| formula | space group | case | method | remark | result |
|---|---|---|---|---|---|
| corundum-type vanadium sesquioxide | R$\bar{3}$c, rhombohedral | substitutional hafnium impurity at the vanadium site, 1 in 16 | r²SCAN+rVV10 | - | DOS within ~0.4 eV of E$_F$ 0.443 states/eV per atom; spin polarization around the Fermi energy 99.23 %; cell spin magnetic moment 31 μ_B; maximum local spin moment 1.716 μ_B |
| ordered Sn$_{0.2}$Ge$_{0.6}$Si$_{0.2}$ | R3m, rhombohedral | - | DFT-PBEsol | doubtful: it relaxed to a cell whose proportions differ from the given one's by over 8% | DOS within ~0.4 eV of E$_F$ 0.080 states/eV per atom |
| Zn$_3$AuPd$_2$ | P4/mmm, tetragonal | neutral palladium antisite on the gold site, 24-atom cell | DFT (LDA) | - | DOS within ~0.4 eV of E$_F$ 0.308 states/eV per atom |
| A15 PdV$_3$ | - | - | DFT-HSE06 | - | DOS within ~0.4 eV of E$_F$ 0.891 states/eV per atom |